According to HSE06, A15 Nb₃Sn (+1.6% uniaxial strain along [001]) has a theoretical E_gap of 0.00 eV. Measurements on unstrained Nb3Sn (A15, Pm-3n) find a band gap of 0 eV (a metal, no gap).
According to HSE06, MgZnHg2Te4 in I-42m (+3% biaxial strain in the (001) plane, other dimensions held) has a theoretical E_gap of 0.96 eV.